Simulation summary

Crystal, Symmetry, System, Theory, Remark, Result, lab value
TiPtSi2, P21/m, +0.75% isotropic strain within the (001) plane, WC, -, average DOS within approximately ±0.2 eV of the Fermi level 0.328 states/eV per atom; strain energy per atom 1.268 meV per atom; direction-averaged in-plane stress σ_ip (positive for tension) 1.631 GPa, -
Fe4Co3Pd, P4/mmm, -, PBE, -, average DOS within approximately ±0.2 eV of the Fermi level 0.689 states/eV per atom; electron spin polarization in an energy window around E_F -59.19 %; maximum local spin moment 2.844 μ_B, -
Au3Cu3Sn2, Amm2, -, PBE, -, average DOS within approximately ±0.2 eV of the Fermi level 0.271 states/eV per atom, -
HfPtSi4, Amm2, on the lattice of TiPtSi4, PBE, -, average DOS within approximately ±0.2 eV of the Fermi level 0.436 states/eV per atom, -
CuInSn, I4mm, -, AM05, -, average DOS within approximately ±0.2 eV of the Fermi level 0.417 states/eV per atom; average Fermi velocity 10.82 10⁵ m/s, -
TiMoC, R3m, -, PBEsol, -, average DOS within approximately ±0.2 eV of the Fermi level 0.734 states/eV per atom; average Fermi velocity 2.569 10⁵ m/s, -
ordered Si0.5Ge0.5, P63/mmc, -, PBE, -, average DOS within approximately ±0.2 eV of the Fermi level 0.371 states/eV per atom; Hill shear modulus 26.58 GPa; modulus of elasticity (Hill average) 71.05 GPa; E − E(Imm2) 325.5 meV per atom, -
KNaFe4As4, Cmmm, spins ferromagnetic, PBEsol, -, average DOS within approximately ±0.2 eV of the Fermi level 0.896 states/eV per atom; electron spin polarization in an energy window around E_F -63.12 %; maximum local spin moment 0.850 μ_B, -
Mn2AlAs3, P-6m2, at 9 GPa, PBEsol, -, average DOS within approximately ±0.2 eV of the Fermi level 0.669 states/eV per atom, -
CoCuAl4, P4/mmm, -, WC, -, average DOS within approximately ±0.2 eV of the Fermi level 0.507 states/eV per atom, -
RuCuAl2, P4/mmm, -, PBE, -, average DOS within approximately ±0.2 eV of the Fermi level 0.298 states/eV per atom; average Fermi velocity 6.666 10⁵ m/s, -
Mn2Fe5, R-3m, "+4.5% uniaxial deformation along [0001], cell otherwise fixed", LDA, doubtful, average DOS within approximately ±0.2 eV of the Fermi level 1.836 states/eV per atom, -
AuCu3-type ThSn3, -, -, r2SCAN+SOC, doubtful, average DOS within approximately ±0.2 eV of the Fermi level 0.716 states/eV per atom; average Fermi velocity 5.840 10⁵ m/s, -
ordered SnS0.5SeTe0.5, P3m1, under an applied pressure of 4 GPa, LDA, -, average DOS within approximately ±0.2 eV of the Fermi level 0.499 states/eV per atom, -
SrPt5, P6/mmm, on the lattice of CaPt5, r²SCAN, -, average DOS within approximately ±0.2 eV of the Fermi level 0.527 states/eV per atom, -
B2 MnPt, Pm-3m, -, LDA, not the ground state; doubtful, average DOS within approximately ±0.2 eV of the Fermi level 0.778 states/eV per atom; average Fermi velocity 3.954 10⁵ m/s; electron spin polarization in an energy window around E_F -50.99 %, -
vanadium dioxide(R), -, "under biaxial strain of +2.4% in the (001) plane, other dimensions fixed", PBE, -, average DOS within approximately ±0.2 eV of the Fermi level 0.569 states/eV per atom; electron spin polarization in an energy window around E_F 97.26 %; maximum local spin moment 0.855 μ_B; strain energy per atom 16.21 meV per atom; direction-averaged in-plane stress σ_ip (positive for tension) 10.12 GPa, -
MnFe2, Fmmm, -3% isotropic strain within the (001) plane, PBEsol, -, average DOS within approximately ±0.2 eV of the Fermi level 1.153 states/eV per atom; average Fermi velocity 3.290 10⁵ m/s; electron spin polarization in an energy window around E_F 31.91 %; maximum local spin moment 1.972 μ_B; direction-averaged in-plane stress σ_ip (positive for tension) -17.46 GPa, -
VMnAs, P4/nmm, -, MS2, -, average DOS within approximately ±0.2 eV of the Fermi level 0.791 states/eV per atom; electron spin polarization in an energy window around E_F 9.58 %; maximum local spin moment 3.170 μ_B, -
Ga5AsSb4, P4/mmm, -, r²SCAN, doubtful, average DOS within approximately ±0.2 eV of the Fermi level 0.418 states/eV per atom, -
bismuth ferrite, R3c, -, PBEsol, not the ground state, average DOS within approximately ±0.2 eV of the Fermi level 0.587 states/eV per atom; electron spin polarization in an energy window around E_F -63.68 %; maximum local spin moment 2.598 μ_B, "ordered moment 3.75 μB (R3c, for Fe)"
Ru5Ni, P-6m2, -, PBEsol, -, average DOS within approximately ±0.2 eV of the Fermi level 0.956 states/eV per atom, -
CuSn4, Ccce, +3% isotropic strain within the (010) plane, PBE, doubtful, average DOS within approximately ±0.2 eV of the Fermi level 0.502 states/eV per atom; strain energy per atom 9.414 meV per atom, -
TaWS2Se2, P3m1, "+1.5% uniaxial deformation along [11-20], cell otherwise fixed", optB88-vdW, -, average DOS within approximately ±0.2 eV of the Fermi level 0.436 states/eV per atom, -